First-principles data

CdPb₄S₃Se₂ (I4/mmm); HSE; computed minimum direct energy gap: 1.369 eV
Ca3PSb (Pmmn); r²SCAN; computed bandgap: 1.07 eV
CaSbS₃ (R3̄); HSE06+D3(BJ); computed bandgap: 2.53 eV
6H-SiC (P63mc); TM; effective mass of electrons: 0.52 m0; vs experimental value: electron mass 0.69 m_e (6H)
MgPd₂ (Pnma); GGA-PBEsol; volume per atom: 15.1 Å³/atom
FeIr3 (Pm-3m); PET-OMat-S (machine-learned potential); compression modulus: 149 GPa
1T-TiSe2 (P-3m1), +1.5% uniaxial strain along [11-20]; r²SCAN+rVV10; average DOS within approximately ±0.2 eV of the Fermi level: 0.226 states/eV per atom; avg. Fermi velocity vF: 3.132 10⁵ m/s
UHg₂ (P6/mmm), ε_biax = +3.6% in the (0001) plane, all other strains zero; LDA; average DOS within approximately ±0.2 eV of the Fermi level: 1.884 states/eV per atom; avg. Fermi velocity vF: 1.730 10⁵ m/s; spin polarisation in the vicinity of the Fermi level: 62.73 %; maximum spin magnetic moment on a single atom: 2.568 Bohr magnetons